Q: What does transition-state theory on optB88-vdW//r2SCAN+rVV10 (no better than guessing on published processes) give for the initial uptake of MoF6 after the inhibitor bis(dimethylamino)dimethylsilane (100 Pa; a full layer wherever it stays) on bare W(110) versus amorphous Si3N4 with 4.3 NH2 and 4.3 NH per nm² (precursor at 10 Pa) (remark: r2SCAN+rVV10 missed its lab check on sticking probabilities; first steps on ideal surfaces, not a film's selectivity; one patch of a glass that a learned potential made; the slab has a lower form; this approach missed its lab check on selectivity; uptake on W(110) may be too high)?
A: The log10(R_W(110)/R_Si3N4) for uptake at 250 °C is 0.5 and the log10(R_W(110)/R_Si3N4) for uptake at 400 °C is 1.8.